GaN(0001) with H2O adsorbed on a quarter of the first-layer Ga atoms and OH on all the others, surface O atom (bonded to H and Ga, and to Mo of the adsorbate; 0.1 Å below the adsorbate-free surface's top heavy atom; one of 2 alike) beside the adsorbed product of the step O-H* + MoO2Cl2 → O-MoO2Cl* + HCl, coverage = 0.95/nm2 / r2SCAN ΔSCF on r2SCAN+rVV10 geometries (remark: its lab check passed, but had no case like this; the slab has an unscreened polarization field; the surface is metastable, as it has a lower form; the slab's own field lowers the top's lines by roughly 0.2 eV against the substrate's; the product may have lower forms) / E_B(O 1s) (adsorbate-free surface E_vac = 0, calibrated to one experimental line): 536.41 eV